Computed values

Q: What does r2SCAN+rVV10 give for amorphous Hf–Ba–Ti–O (18.5 at.% Hf, 15.4 at.% Ba, 4.6 at.% Ti and 61.5 at.% O) (remark: a learned potential made the glass; this method failed its lab check; its conductivities tend to be low)?
A: The vibrational thermal conductivity at 100 K in the Allen–Feldman model is 0.320 W/(m K), the vibrational thermal conductivity at 150 K in the Allen–Feldman model is 0.413 W/(m K), the vibrational thermal conductivity at 200 K in the Allen–Feldman model is 0.482 W/(m K), the vibrational thermal conductivity at 250 K in the Allen–Feldman model is 0.531 W/(m K), the vibrational thermal conductivity at 400 K in the Allen–Feldman model is 0.609 W/(m K) and the vibrational thermal conductivity at 500 K in the Allen–Feldman model is 0.633 W/(m K).

Q: What does r2SCAN+rVV10 give for amorphous Si–Na–K–O (22.2 at.% Si, 15.6 at.% Na, 6.7 at.% K and 55.6 at.% O) (remark: a learned potential made the glass; the cells have voids; this method failed its lab check; its conductivities tend to be low)?
A: The vibrational thermal conductivity at 600 K in the Allen–Feldman model is 0.751 W/(m K).

Task: estimate the r2SCAN+rVV10 result for amorphous GeSbSe (atomic ratio Ge:Sb:Se = 6:34:60) (remark: a learned potential made the glass; this method failed its lab check; its conductivities tend to be low).
Answer: vibrational thermal conductivity at 600 K in the Allen–Feldman model 0.166 W/(m K)

Task: estimate the r2SCAN+rVV10 result for amorphous Ge48In13Se27Te12 (remark: a learned potential made the glass; this method failed its lab check; its conductivities tend to be low).
Answer: vibrational thermal conductivity at 100 K in the Allen–Feldman model 0.185 W/(m K), vibrational thermal conductivity at 150 K in the Allen–Feldman model 0.199 W/(m K), vibrational thermal conductivity at 200 K in the Allen–Feldman model 0.204 W/(m K), vibrational thermal conductivity at 250 K in the Allen–Feldman model 0.207 W/(m K), vibrational thermal conductivity at 400 K in the Allen–Feldman model 0.210 W/(m K) and vibrational thermal conductivity at 500 K in the Allen–Feldman model 0.211 W/(m K)

Task: estimate the r2SCAN+rVV10 result for amorphous Si–K–P–O (18.9 at.% Si, 11.3 at.% K, 7.5 at.% P and 62.3 at.% O) (remark: a learned potential made the glass; this method failed its lab check; its conductivities tend to be low).
Answer: vibrational thermal conductivity at 100 K in the Allen–Feldman model 0.319 W/(m K), vibrational thermal conductivity at 150 K in the Allen–Feldman model 0.399 W/(m K), vibrational thermal conductivity at 200 K in the Allen–Feldman model 0.454 W/(m K), vibrational thermal conductivity at 250 K in the Allen–Feldman model 0.495 W/(m K), vibrational thermal conductivity at 400 K in the Allen–Feldman model 0.572 W/(m K) and vibrational thermal conductivity at 500 K in the Allen–Feldman model 0.602 W/(m K)

Task: estimate the r2SCAN+rVV10 result for amorphous Si–Al–O–N (33.8 at.% Si, 6.4 at.% Al, 24.5 at.% O and 35.2 at.% N) (remark: a learned potential made the glass; this method failed its lab check; its conductivities tend to be low).
Answer: vibrational thermal conductivity at 600 K in the Allen–Feldman model 1.61 W/(m K)

Q: What does r2SCAN+rVV10 give for amorphous Ge38In10Se52 (remark: a learned potential made the glass; this method failed its lab check; its conductivities tend to be low)?
A: The vibrational thermal conductivity at 100 K in the Allen–Feldman model is 0.184 W/(m K), the vibrational thermal conductivity at 150 K in the Allen–Feldman model is 0.198 W/(m K), the vibrational thermal conductivity at 200 K in the Allen–Feldman model is 0.204 W/(m K), the vibrational thermal conductivity at 250 K in the Allen–Feldman model is 0.207 W/(m K), the vibrational thermal conductivity at 400 K in the Allen–Feldman model is 0.210 W/(m K) and the vibrational thermal conductivity at 500 K in the Allen–Feldman model is 0.211 W/(m K).

Q: What does r2SCAN+rVV10 give for amorphous Hf–Al–O–N (19.2 at.% Hf, 18.5 at.% Al, 54.9 at.% O and 7.5 at.% N) (remark: a learned potential made the glass; this method failed its lab check; its conductivities tend to be low)?
A: The vibrational thermal conductivity at 600 K in the Allen–Feldman model is 1.11 W/(m K).